| compound | space group | functional | optical reflectivity R at 450 nm [%] | optical reflectivity R at 550 nm [%] | optical reflectivity R at 633 nm [%] | optical reflectivity R at 650 nm [%] |
|---|---|---|---|---|---|---|
| Mg2Ni4Ga3 | Cmce | DFT-r2SCAN | 49 | 56 | 62 | 63 |
| Fe2Ge | I4/mmm | DFT-r2SCAN | 51 | 52 | 55 | 56 |
| NbWMo14 | P4/mmm | DFT-r2SCAN | 60 | 59 | 61 | 61 |
| Ba8In3 | Pm-3m | DFT-r2SCAN | 37 | 34 | 47 | 48 |
| CuAu2InTe4 | I-42m | r2SCAN+rVV10 | 24 | 23 | 17 | 15 |
| Hf2ZrNi9 | P4/mmm | DFT-r2SCAN | 59 | 67 | 60 | 60 |
| SrCuAl3 | I4mm | DFT-r2SCAN | 51 | 58 | 55 | 53 |
| Y2FeRh2Ir2B4 | Fmmm | DFT-r2SCAN | 45 | 53 | 56 | 56 |
| Mg5InGa | C2/c | DFT-r2SCAN | 84 | 82 | 81 | 81 |
| Hf2RhIr | Cmcm | DFT-r2SCAN | 42 | 48 | 53 | 54 |
| Pt6Bi2P | C2/m | DFT-r2SCAN | 56 | 56 | 56 | 57 |
| CaLaAg2 | P4/mmm | DFT-r2SCAN | 48 | 49 | 48 | 49 |
| Y3In3HfTe8 | R-3m | r2SCAN+rVV10 | 40 | 39 | 37 | 37 |
| ordered CaMg0.5Zn4.5 | R-3m | DFT-r2SCAN | 70 | 74 | 72 | 72 |
| PdPtCuGa | F-43m | DFT-r2SCAN | 46 | 55 | 59 | 60 |
| Ca5Au2Sn | I4/mcm | DFT-r2SCAN | 49 | 54 | 55 | 54 |
| Hf2Ni6Pt | C2/m | DFT-r2SCAN | 56 | 56 | 58 | 59 |
| Y4Al5Si2 | P2/m | DFT-r2SCAN | 52 | 51 | 54 | 54 |
| Hf3PdAl3Ge2 | P-62m | DFT-r2SCAN | 46 | 55 | 53 | 53 |
| La2Au4Sn3Ge | P-4m2 | DFT-r2SCAN | 56 | 56 | 56 | 56 |
| CaHfPd6 | P4/mmm | DFT-r2SCAN | 58 | 58 | 52 | 51 |
| YAg | Pnma | DFT-r2SCAN | 46 | 50 | 56 | 57 |
| Pd8In2As | Immm | DFT-r2SCAN | 52 | 58 | 62 | 62 |
| Ca2Mg3Ni2 | C2/m | DFT-r2SCAN | 64 | 60 | 61 | 62 |